Simulation summary

Zr4Cu3PdAl4 [P2/m] by DFT (r2SCAN) (remark: doubtful: the cells may be in different spin or electronic states, so their differences needn't come from the stated change) -> ΔE_mix vs. Imma ZrCuAl and Imma ZrPdAl -4.772 meV per atom
TiRu2PtAl2 [Cmmm] by DFT-PBEsol -> Hill-averaged shear modulus G_H 117.7 GPa, Young's modulus (Voigt–Reuss–Hill average) 300.4 GPa, Poisson's ratio (Hill) 0.276, longitudinal wave speed c_L in a polycrystal 6.157 km/s, transverse wave speed c_T in a polycrystalline solid 3.426 km/s, elastic-constant Debye temperature T_D 473.9 K